Simulation summary

r2SCAN on r2SCAN+rVV10 geometries run on a free-standing (101) film of 8 cation layers cut from non-polar orthorhombic (Pbcn) HfO2, indexed on a 4.9 × 5.7 × 5.2 Å cell, with 2 H2O taken up on each face per 41 Å² cell (remark: the same calculation in r2SCAN+rVV10 missed its lab check) finished: surface energy γ (mean of both faces, relative to the crystal and free H2O at 0 K) = 0.33 J/m^2
RPBE at r2SCAN's lattice run on wurtzite AlN [P63mc], C on Al's site, charge +2, Cs symmetry finished: mean separation of the defect's carbon atom from 3 neighbouring nitrogen atoms = 1.420 Å
r²SCAN run on rocksalt magnesia, S diffusing interstitially, path: the lowest for long-range travel, charge 0 (remark: a rival form or path lies close; not checked against measurements) finished: pressure derivative of the migration barrier, dE_m/dP = -0.1 Å3, biaxial strain sensitivity of the activation energy for migration, (001) plane, tension positive, signed minimum over orientations = -160 meV/%, highest slope of migration energy vs. tensile biaxial strain in the (001) plane among hop orientations = 82 meV/%, (∂Em/∂ε)_min over orientations, uniaxial stress along [110], tension positive = -160 meV/%, largest (most positive) strain coefficient of the migration energy among orientations, under uniaxial tension along [110] = 39 meV/%
HSE run on ordered Hf0.5Zr0.5O2 [Pc, No. 7], defect pair of La replacing Hf and an interstitial H atom, polar orthorhombic phase, Hf and Zr in alternate (001) planes, charge +1, spin 1/2, about C1 symmetry, nucleus: O with 1 O at 2.07 Å, 2 Hf at 2.20 to 2.25 Å and 2 Zr at 2.20 to 2.35 Å, 2.07 Å from the atom with the most spin (remark: a lower, rearranged state exists) finished: p contribution to the site's PAW-sphere spin magnetisation = 0.350 electrons
r²SCAN run on amorphous In-Ga-Zn-O (In:Ga:Zn = 2:1:3), O atom (bonded to 1 In, 1 Ga and 1 Zn; 3.00 Å from the defect) at an O vacancy holding one H (charge -1; as H on metal; the missing O was bonded to 2 In and 2 Zn; nearest metals In at 1.4 Å, In at 2.3 Å, Zn at 2.4 Å, Zn at 3.1 Å and Zn at 3.1 Å) (remark: such values missed their lab check; a learned potential made the glass; it may ionize in a larger cell; metals trap two of the electrons, and in HSE06 such forms are almost never as stable as charge +1) finished: ¹⁷O C_Q = 4.86 MHz, ηQ = 0.28
r2SCAN on HSE06 geometries run on wurtzite gallium(III) nitride, defect pair of Cd replacing Ga and Cd replacing Ga, charge -1, spin 1/2, about Cs symmetry, nucleus: Ga with 4 N at 1.89 to 1.95 Å, 1.89 Å from the atom with the most spin, mean of 2 alike (remark: the isotropic part lacks core polarization; in a test radical the isotropic part was over 25% off the all-electron value) finished: A_iso(⁶⁹Ga) = -75.3 MHz, anisotropic part (A∥ − a_iso)/2 of the ⁶⁹Ga hyperfine interaction = -1.70 MHz
HSE06 on r2SCAN+rVV10 geometries run on monolayer PtSe2 on a polar monolayer of α-In2Se3-type Al2Se3, 1×1 on 1×1 cells, the polar layer strained to fit, as the polar layer's dipole switches from away from PtSe2 to toward it (remark: not checked against measurements) finished: change in ΔEV (EV of PtSe2 minus EV of the polar layer) = -2.037 eV, Δ[⟨φ⟩(PtSe2 atoms) − ⟨φ⟩(polar-layer atoms)] = 2.023 V
transition-state theory on r2SCAN+rVV10 run on single Pd adatom on the bare wurtzite ZnO(10-10) surface (remark: this method missed its lab check on barriers) finished: hopping rate per path in the second easiest direction at 25 °C = 640 s⁻¹, hopping rate per path in the second easiest direction at 100 °C = 49000 s⁻¹, hopping rate per path in the second easiest direction at 250 °C = 7e+06 s⁻¹, hopping rate per path in the second easiest direction at 400 °C = 1.1e+08 s⁻¹
HSE06-D3(BJ)//r2SCAN+rVV10 with a ωB97M-V cluster correction run on α-cristobalite SiO2(101) with 4.9 single silanols per nm², etch step (*O)3SiF + H2O(g) → (*O)2SiF(OH) + *OH (H2O breaking the Si-O back bond; biaxially strained by +2%), 1.70 nm² cell (remark: not checked against measurements) finished: energy change on adsorption of the intact reactant (negative if bound) = -0.67 eV, ΔE (separated reactants → product) = 0.32 eV
r²SCAN run on amorphous In-Ga-Zn-O (In:Ga:Zn = 1:3:6), O atom (bonded to 1 In, 1 Ga and 2 Zn; 2.80 Å from the defect) at interstitial H (charge +1; as a hydroxyl; nearest metals Ga at 2.4 Å, Ga at 2.5 Å, Zn at 2.6 Å, Zn at 2.7 Å and Ga at 2.9 Å) (remark: such values missed their lab check; a learned potential made the glass) finished: ¹⁷O C_Q = -2.08 MHz, ηQ = 0.49
RPBE on r2SCAN geometries run on F/Si(100) at a coverage of 13.5 atoms/nm² (starting from the clean p(2×2) buckled-dimer surface), one impact of a neutral 50 eV Ar atom, incident along the normal, aimed at a point 0.1 Å from the highest Si atom, on a line that passes 1.30 Å from F 0.8 Å above the top and 1.50 Å from F 0.6 Å above the top, slab at 0 K, at the moment of the greatest force on the projectile (remark: not checked against measurements; one trajectory, not a mean) finished: potential energy relative to the slab at rest and the projectile at infinity = 26.06 eV
r²SCAN run on Ga substituting for As near the pseudomorphic Al0.25Ga0.75As/GaAs(001) interface, 0.9 Å into the GaAs from interface 1, at a site bonded to 4 Ga (remark: one site in one model; one charge is only metastable; not converged with the cell's size; the same calculation in HSE06 missed its lab check) finished: E(+1/0) − EV, with EV of GaAs = -0.13 eV
HSE run on substitutional CO on the S site in freestanding single-layer 1T-SnS2 (remark: not checked against measurements) finished: formation energy when neutral (from graphite, O2 gas and α-S) = 1.00 eV
HISS run on W on Ga's site with added H near the interface of amorphous Al2O3 on β-Ga2O3(-201), 2.3 Å into the β-Ga2O3 from interface 1 (remark: one site in one model; the passivant doesn't stay bonded at the defect; its depth differs with its charge; not checked against measurements) finished: binding energy of H relative to a free H atom (positive if bound), charge state +3 before and after binding = 3.29 eV, binding energy of H relative to a free H atom (positive if bound), charge state +2 before and after binding = 2.67 eV, binding energy of H relative to a free H atom (positive if bound), charge state +1 before and after binding = 1.55 eV, binding energy (positive if bound) relative to a free H atom (Fermi level at the VBM of β-Ga2O3) = 6.00 eV, binding energy (positive if bound) relative to a free H atom (Fermi level at mid-gap of β-Ga2O3) = 3.33 eV
RPBE//rev-vdW-DF2 run on the reaction CH3CH(CH3)OH* → CH3CH(CH2)OH* + H* on Ir(111) precovered with 3.1 acac per nm², 1.61 nm² cell, acac: acetylacetonate (remark: the layer has a lower arrangement that the search missed; the layer rearranges into a higher form than its reference, and a lower one may exist; the search may have missed a lower arrangement of the layer) finished: transition-state level on the energy profile, with the gas-phase reactant as zero = 2.84 eV
r²SCAN run on interfacial B at coincident Ru(0001)/w-AlN(000-1) (N-terminated), substituting on the most compressed Ru site, one solute atom per 0.76 nm², matched at 4:3 surface cells, rotated by 30°, AlN strained by 0.5% and 0.5% (remark: not checked against measurements; an idealized interface, with no sites tried inside the AlN) finished: segregation energy relative to an interstitial site in bulk Ru (negative = favorable segregation) = 0.90 eV
r2SCAN+rVV10 run on Si4O5N2 in non-crystalline form, reaction Si-O + HBr → Si-Br + H-O of one molecule with one Si-O bond, at one 1.61 Å bond picked as typical, with the attacked Si bonded to 3 O and 1 N, and the leaving O to 2 Si at an angle of 149° to the bond, in the product (remark: a learned potential made the glass; the attacked bond doesn't fully break) finished: Si–O distance (attacked atom to leaving atom) = 1.80 Å, distance of the molecule's bromine atom from the attacked silicon atom = 2.54 Å, distance between the Br of the molecule and the transferred H = 3.70 Å, interatomic distance between the departing O and the migrating H = 1.01 Å
r²SCAN run on zircon-type ZrSiO4, Sr replacing Si (remark: this charge state isn't settled) finished: Sr–O nearest-neighbour bond length for charge +1 = 2.27 Å, off-centre displacement of the Sr atom at charge +1 = 0.86 Å
HSE run on α-aluminium oxide, defect pair of Y replacing Al and Zn replacing Al, charge 0, spin 1/2, about C1 symmetry, nucleus: Zn with 5 O at 1.90 to 2.24 Å, part of the defect, 2.42 Å from the atom with the most spin (remark: the isotropic part lacks core polarization) finished: principal component of A(⁶⁷Zn) with the smallest absolute value = -11.1 MHz, ⁶⁷Zn HFC tensor eigenvalue of intermediate magnitude = -13.1 MHz, ⁶⁷Zn principal hyperfine coupling constant (largest in magnitude) = -19.3 MHz
r2SCAN with half a core hole run on a-InGaZnO4 at a low density of 4.75 g/cm³, O atom (neighbours Ga at 1.88 Å (which has 4 O), In at 2.03 Å (5 O), In at 2.11 Å (3 O); 3.15 Å from the defect) at an O vacancy (charge 0; the missing O was bonded to 1 In and 2 Ga; nearest metals In at 1.6 Å, Ga at 1.6 Å, Ga at 2.5 Å, Ga at 3.3 Å and Ga at 3.6 Å) (remark: such values missed their lab check; a learned potential made the glass; includes a lasting rearrangement of the glass) finished: E_onset(with defect) − E_onset(without defect) for the same atom's O K-edge absorption = -0.42 eV, defect-induced shift of the same atom's O K-edge absorption centroid = -0.16 eV
harmonic transition-state theory on RPBE//rev-vdW-DF2 run on Co(CH2CHCH2)(CO)3(ads) → Co(CH2CHCH)(CO)3(ads) + H(ads) on CoSi2(111) (Si termination, Cl precoverage 8.1 nm⁻²), 1.49 nm² cell (remark: the barrier may be too high, as the path starts above the reactants' lowest state; the layer rearranges into a higher form than its reference, and a lower one may exist; may be too fast, as any rise to the separated fragments isn't counted) finished: log10 of the reactive sticking coefficient at 300 °C, neglecting site blocking by the layer = -34.1
DFT-LDA run on (Zn, Ti) co-doped layered hexagonal AlN with 8.33% Zn and 8.33% Ti on the cation sites, layers held flat, clamped to the wurtzite phase's (0001) plane at +2% biaxial strain, one quasi-random Al40Zn4Ti4N48 cell (remark: not checked against measurements) finished: energy above the wurtzite film = 188.8 meV per formula unit
harmonic transition-state theory on optB88-vdW//rev-vdW-DF2 run on the reaction Ti(CH3)Cl3* → Ti(CH2)Cl3* + H* on Al-terminated γ-TiAl(110) precovered with 8.8 Cl per nm², 1.37 nm² cell (remark: the same calculation in rev-vdW-DF2 missed its lab check on clean surfaces' barriers; the surface itself rearranges; the layer rearranges into a lower form than its reference; an adsorbed state may be short-lived; the layer has a lower arrangement that the search missed; counts from the reactant's rearranged layer; the search may have missed a lower arrangement of the layer; may include a further rebuilding of the surface; the layer is metastable; may be too fast, as any rise to the separated fragments isn't counted) finished: log10 k_fwd (s⁻¹) at 200 °C = -1.0, log10 k_fwd (s⁻¹) at 300 °C = 1.2, log10 k_fwd (s⁻¹) at 400 °C = 2.8
HSE06-D3(BJ)//r2SCAN+rVV10 run on LaF3(0001), ligand transfer F* + B(CH3)3 → CH3* + BF(CH3)2, which hands CH3 to a top La atom (originally bonded to 9 F), 1.33 nm² cell (remark: not checked against measurements) finished: energy of adsorption before the reaction step (negative if bound) = -0.76 eV, energy of the separated products relative to the separated reactants = 1.35 eV, reaction energy to the adsorbed products, referenced to the separated reactants, excluding desorption = 0.83 eV, desorption energy of the volatile product = 0.52 eV